Calculated properties

At the r²SCAN level, the (10-1) surface of Ca8As2S5 (space group P21/c) shows a surface formation energy of 0.54 J/m^2.
According to r²SCAN, the Hf2Rh7Sb7Ta4 (21-3) surface (space group P1) (remark: may be polar) has a surface formation energy of 1.77 J/m^2.
According to r²SCAN, the body-centered cubic Ag (001) surface has a surface formation energy of 1.06 J/m^2. As measured, Ag (Fm-3m) has a mean surface energy of 1.14 J/m² (crystal-vapor).
According to r²SCAN, the EuGe2-type Ge2Sr (01-11) surface has a surface formation energy of 0.60 J/m^2.
At the r²SCAN level, the Tc2TiV2 (215) surface (space group P4/mmm) shows a surface formation energy of 3.14 J/m^2.
At the r²SCAN level, the Nb4PtZn2 (011) surface (space group Cmmm) shows a surface formation energy of 2.22 J/m^2.
At the r²SCAN level, the ordered Mg0.3Zn0.7F2 (010) surface (space group Cmmm) shows a surface formation energy of 0.63 J/m^2.
At the r²SCAN level, the Hf2NSc (0001) surface (space group P-3m1) shows a surface formation energy of 1.77 J/m^2.
According to r2SCAN+rVV10, the (11-2) surface of AgHgCdTe3 (space group C2/m) has a surface formation energy of 0.25 J/m^2.
At the r²SCAN level, the CuGaTe4Zn2 (102) surface (space group I-4) shows a surface formation energy of 0.35 J/m^2.
At the r²SCAN level, the CaLu2O4 (100) surface (space group Pnma) shows a surface formation energy of 1.21 J/m^2.
At the r2SCAN+rVV10 level, the ordered Sb2Se2.625S0.375 (-112) surface (space group P-1) shows a surface formation energy of 0.28 J/m^2.